{"compound": "orthorhombic Sr2CeS4", "space_group": "Pbam", "method": "a photodiode's simulation (drift-diffusion, with HSE06's gap and AMSET on r²SCAN's bands)", "bandwidth-efficiency product [GHz]": 0.00, "quantum efficiency at 580 nm [%]": 0.00}